First-principles data

Calculations on thermal Ru ALD on Ru(0001) using (ethylbenzene)(1,3-butadiene)Ru(0) and O3 (doses: 10 Pa for 2 s then 100 Pa for 10 s, with 5 s purges, PhEt: ethylbenzene) with a mean-field microkinetic model on optB88-vdW//rev-vdW-DF2 (worse than guessing on published processes) (remark: this model missed its lab check; the precursor already loosens a ligand as it lands; the model has no sink for the precursor's carbon, so any that stays limits growth; self-limited growth) yield a net GPC (Ru, 400 °C) of 3.2 atoms/nm².